DFT results

When the reaction Si (adatom) + Sb (top layer) → Si (top layer) + Sb (adatom) (incorporation of an adatom) on clean Si(001)-2×1 whose outermost atomic layer is Sb (slab model with a 2.36 nm² lateral cell) is calculated with r²SCAN+rVV10 (remark: includes a rearrangement of the surface; its electronic state is in doubt), the avg. Si-host bond distance (top-layer site) is 2.49 Å.